* α-quartz SiO2 in P3221, C on Si's site next to P on Si's site, charge 0, spin 1/2, about C1 symmetry, nucleus: P with 4 O at 1.45 to 1.58 Å, part of the defect, 4.01 Å from the atom with the most spin: r²SCAN on HSE06 geometries (remark: this charge is never the stable one; the isotropic part lacks core polarization) ³¹P Fermi contact hyperfine constant 1.82 MHz, ³¹P dipolar HFC A$_{dip}$ (A∥ = A$_{iso}$ + 2A_dip) 0.41 MHz
* beta-Si3N4 in P63/m, interstitial N, charge +2, spin 1/2, about Cs symmetry, nucleus: N with 3 Si at 1.67 to 1.73 Å, 3.67 Å from the atom with the most spin: HSE06 ¹⁴N HFC principal value A$_{ii}$ (lowest in magnitude) 2.52 MHz, nitrogen-14 hyperfine interaction tensor eigenvalue with the middle absolute value 2.60 MHz, A(¹⁴N) principal value (largest in magnitude) 6.60 MHz, core-polarization contribution to the ¹⁴N isotropic hyperfine coupling constant -1.17 MHz
* clean (111) facet of Cu, trimethoxy(propyl)silane adsorbed, in-plane cell area 1.48 nm²: r²SCAN+rVV10 closest approach of the molecule's O to any surface Cu atom 2.24 angstrom, Q$_{Bader}$(adsorbate) -0.04 e
* an isolated pair of neutral F and W atoms, lowest electronic state found, relative to the separate atoms: scalar-relativistic CCSD(T) (remark: not checked against measurements) interaction energy ΔE$_{int}$ at 0.2 Å 10376.3 eV, interaction energy ΔE$_{int}$ at 0.3 Å 4112.4 eV, interaction energy ΔE$_{int}$ at 0.35 Å 2727.6 eV, interaction energy ΔE$_{int}$ at 0.4 Å 1874.7 eV, interaction energy ΔE$_{int}$ at 0.45 Å 1330.3 eV, interaction energy ΔE$_{int}$ at 0.5 Å 964.8 eV
* 3C-SiC in F-43m, Mo on C's site, charge +2, Mo relaxed off the site, no free-carrier scattering, 1e20 defects/cm³: HSE06 (partly with r²SCAN force constants) + T-matrix and Boltzmann transport (remark: the same calculation in r2SCAN missed its lab check on dopants that give free carriers; the defect's scattering is probably a little low; may not be converged in the phonon mesh; from a small supercell, whose images affect the defect strongly) lattice thermal conductivity at 300 K with a boundary scattering length of 20 nm 26.6 W/m-K, lattice thermal conductivity at 300 K with a boundary scattering length of 100 nm 50.2 W/m-K, lattice thermal conductivity at 300 K with a boundary scattering length of 1000 nm 72.2 W/m-K
* reaction Ru(C6H6)(tmm)(g) + 2 CH3OH(g) → Ru(s) + 5 C2H4(g) + 2 CO(g), tmm: trimethylenemethane: CCSD(T) with measured sublimation enthalpies 298 K reaction enthalpy 1.60 eV
* bare (100) face of TiN, reaction C5H13O2Si* + H2 → C5H14O2Si + H* at a full inhibitor layer of trimethoxy(propyl)silane (bound by Si(nPr)(OMe)3 → SiC5H13O2* + CH3O*; 1.7 per nm²), in-plane cell area 1.78 nm², pressure of the gas 10 Pa: transition-state theory on optB88-vdW//r²SCAN+rVV10 (remark: r2SCAN+rVV10 missed its lab check on layers' densities and losses; a higher saddle may lie on the way) log10 of the site-normalised net rate (s⁻¹) at 150 °C, parallel reactions not considered -16.2, log10 of the site-normalised net rate (s⁻¹) at 250 °C, parallel reactions not considered -11.3, log10 of the site-normalised net rate (s⁻¹) at 350 °C, parallel reactions not considered -8.6, log10 of the site-normalised net rate (s⁻¹) at 450 °C, parallel reactions not considered -6.7
* hydroxylated bixbyite In2O3(111), with 3.4 bridging OH per nm², after replacing 3.4 OH per nm² by F, 1.78 nm² cell: HSE06//r²SCAN+rVV10 vacuum level offset between the modified and unmodified surfaces (modified minus unmodified), referenced to the bulk-like region of the slab 1.54 eV
* gaseous CHCCHCCCHCHO, 10 Pa partial pressure, N$_2$ buffer gas at 100 Pa: unimolecular rate theory on r²SCAN-D4//PBE0-D3(BJ) (remark: the same calculation in ωB97M-V missed its lab check on main-group rates; faster routes may be missing) log k upper limit (base 10, k in s⁻¹) for total one-step unimolecular decomposition at 100 °C -23.9, log k upper limit (base 10, k in s⁻¹) for total one-step unimolecular decomposition at 200 °C -15.1, log k upper limit (base 10, k in s⁻¹) for total one-step unimolecular decomposition at 300 °C -9.2, log k upper limit (base 10, k in s⁻¹) for total one-step unimolecular decomposition at 400 °C -4.9, minimum possible temperature for the overall single-step unimolecular decomposition rate to reach 0.01 s⁻¹ 495 °C
* elemental silicon (Si), O in an interstitial position paired with Se on a lattice site, charge 0, Cs symmetry, local vibrational mode: the highest of 2, an asymmetric Si-O-Si stretch: r2SCAN mode kinetic energy fraction on the defect O 0.80, kinetic energy distribution (KED) fraction for one silicon atom 1.61 Å from the defect's oxygen 0.12, kinetic energy distribution (KED) fraction for one silicon atom 1.63 Å from the defect's oxygen 0.08, displacement angle θ relative to ⟨111⟩ (defect O) 3 °
* Mo substituting for Si at the asymmetric 60° grain boundary (-9 3 4)/(-5 -1 20) in C11b MoSi2, lowest arrangement found, 1.66 antisite atoms per nm²: PBEsol + Landauer transport (remark: the same calculation in r2SCAN missed its lab check on pure metals' clean boundaries; includes any change in the boundary's own structure; a lower structure may exist; sensitive to the cell, as the crystal has few channels) segregation-induced change in GB specific resistance -2.2 fΩ m²
* monoclinic indium gallium zinc oxide (InGaZnO$_4$) in P2/m, F in an interstitial position paired with substitutional Al on the Ga site, Ga and Zn ordered in rows, charge +2, spin 3/2, about C1 symmetry, nucleus: O with 1 Ga at 1.84 Å and 1 Al at 1.96 Å, 3.74 Å from the atom with the most spin: HSE06 ¹⁷O HFC principal value A$_{ii}$ (lowest in magnitude) 17.6 MHz, ¹⁷O A-tensor eigenvalue of intermediate magnitude 17.7 MHz, ¹⁷O principal hyperfine coupling constant (largest in magnitude) -85.6 MHz, core-polarisation term of the isotropic ¹⁷O HFCC 29.5 MHz
* MoS2 in P63/mmc, 2H polytype, in tension along [2-1-10], other stresses relaxed: r²SCAN+rVV10 (remark: the structure may change to another form before the highest stress) shortest interatomic distance d(Mo–S) at the highest stress for pairs that were neighbours before straining 2.34 angstrom, d$_{max}$(Mo–S) at peak stress over pairs that are neighbors at zero strain 2.52 angstrom
* a shorted capacitor of polar (Pca21) Hf0.5Zr0.5O2 (001) between W(110) electrodes, 8 cation planes thick, ordered alloy, bcc W strained to fit the film, abrupt single-domain model, polarization counted from cubic fluorite, with 1/6 O added for each outermost cation at its top interface, polarized away from the top interface, at the interface that the polarization points away from: r²SCAN+rVV10 (remark: not checked against measurements) Zr(film)–W(electrode) contacts per unit interface area 13.9 per nm², minimum distance between Zr in the film and W in the electrode 2.94 angstrom, average Zr(film)–W(electrode) contact distance 3.53 angstrom
* La,Ge-codoped polar orthorhombic (Pca2_1) Hf$_{0.5}$Zr$_{0.5}$O$_2$ with La on 12.5% and Ge on 6.25% of the cation sites and compensating vacancies on 3.12% of the O sites, fully relaxed, one Hf$_{13}$Zr$_{13}$La$_4$Ge$_2$O$_{62}$ SQS, lowest unconstrained polarization switching pathway found for 32 f.u.: HSE06 on r²SCAN+rVV10 geometries (remark: not checked against measurements) polarisation switching barrier 103.0 meV per formula unit
* amorphous In-Ga-Zn oxide (In:Ga:Zn = 2:1:3), O atom (bonded to 3 In and 1 Zn; 3.71 Å from the defect) at interstitial H (charge +1; as a hydroxyl; nearest metals Zn at 2.3 Å, Zn at 2.3 Å, Zn at 2.7 Å, Zn at 2.7 Å and Ga at 2.8 Å): r2SCAN (remark: not checked against measurements; a learned potential made the glass; without the cell's charged background, about 0.2 eV higher per unit of positive charge; with the core hole its sign may differ) O 1s XPS binding energy shift (initial-state approximation) referenced to the mean of all O sites in the defect-free film 0.19 eV, initial-state O 1s core-level shift (CLS) from the same atom's binding energy in the pristine structure 0.23 eV